First-principles data

Cs2CaYbSb2 (P-4m2, tetragonal) | r2SCAN+rVV10 shifted to the HSE06 gap | theoretical onset above band gap: 0.21 eV | onset of direct absorption at 10 per μm: 2.66 eV | direct absorption at 589 nm: 0.79 per μm | efficiency of an ideal solar cell 0.5 μm thick by direct absorption: 18.5 %
C18H12CuN2O2 (P21/c, monoclinic) | r2SCAN+rVV10 | electrons per atom (filled shells, C 2p): 2.7 | band centre from the valence band top (filled shells, C 2p): -5.50 eV | electrons per atom (filled shells, O 2p): 4.8 | band centre from the valence band top (filled shells, O 2p): -4.01 eV
Sr2Cu4GaSi3 (P-4m2, tetragonal) | r2SCAN | reflectance (450 nm): 35 % | reflectance (550 nm): 56 % | reflectance (633 nm): 64 % | reflectance (650 nm): 67 %
ThAl (Cmcm) | r2SCAN | plasma frequency: 3.08 eV | rms Fermi velocity: 4.05 ×10⁵ m/s | resistivity times mean free path: 21.9 ×10⁻¹⁶ Ω m² | lowest plasma frequency: 2.15 eV | highest plasma frequency: 4.13 eV | resistivity times mean free path along best axis: 12.3 ×10⁻¹⁶ Ω m²
HfRh (Pnma, orthorhombic) | r2SCAN | permittivity at 633 nm (ε1): 4.9 | permittivity at 633 nm (ε2): 19
Ba2AgTeO6 (I4/m, tetragonal) | r2SCAN | field gradient Vzz (Te): -9.88 ×10²¹ V/m² | field gradient's asymmetry (Te): 0.11
Mg3Ag4Zn2In2 (P-3m1) | r2SCAN | mean Bader basin volume (Mg): 6.7 Å³ | mean Bader basin volume (Ag): 24.8 Å³ | mean Bader basin volume (Zn): 18.8 Å³ | mean Bader basin volume (In): 24.7 Å³
Sc3RuIn3Si2 (P-62m, hexagonal) | r2SCAN | unscreened plasma energy of free electrons: 2.51 eV | least unscreened plasma energy over polarisations: 2.40 eV | lowest plasmon: 14.06 eV | sunlight absorbed by an opaque piece: 50 % | daylight through a 10 nm film: 20 % | width of hyperbolic range: 0.00 eV
Ca2Zn5Sn (Cmcm, orthorhombic) | r2SCAN | resistivity times mean free path along worst axis: 22.5 ×10⁻¹⁶ Ω m²
Ca2LaAg2Sn2 (R-3m, rhombohedral) | r2SCAN | quadrupole coupling size (La): 6.89 MHz | highest NQR line (La): 1.48 MHz | field gradient Vzz (Ag): 10.0 ×10²¹ V/m² | field gradient's asymmetry (Ag): 0.00 | field gradient Vzz (Sn): -1.31 ×10²¹ V/m² | field gradient's asymmetry (Sn): 0.00
V2Ni3Rh3 (Pmmm, orthorhombic) | r2SCAN | colour CIELAB (L*): 87 | colour CIELAB (a*): 0.00 | colour CIELAB (b*): 0.00 | colour CIELAB (C*): 0.00
Ti2SbSe2 (R-3m, rhombohedral) | r2SCAN+rVV10 | bulk modulus: 42 GPa